Crystal, Case, Theory, Remark, "Computed thin-slab bandgap (before the etch step, surface states included) [eV]", HOMO level of the slab before the etch step (E_vac = 0) [eV], "Energy of the lowest unoccupied state of the initial slab, referenced to vacuum [eV]", Computed transition-state bandgap of the thin slab with surface states [eV], "Computed band gap Eg of the thin slab after reaction (surface states included, any gas-phase product removed) [eV]", Vacuum-referenced energy of the slab's highest occupied state after reaction and desorption of any volatile product [eV]
non-crystalline SiO2 with free OH at an areal density of 1.4 nm⁻², "etch step (*O)SiF3 + H2O(g) → *OH + SiF3(OH)(g) (H2O breaking the last Si-O back bond; once the site has reacted with 2 HF), Si site, reactant r(Si-F) = 1.56, 1.57, 1.58 Å and r(Si-O) = 1.59 Å, rupture of the 1.59 Å bond, A_cell = 1.45 nm²", HSE06-D3(BJ)//r2SCAN+rVV10, "one patch of a glass that a learned potential made; one site of one small amorphous model; the surface is metastable, as it has a lower form", 7.06, -9.25, -2.19, 6.98, 7.03, -8.67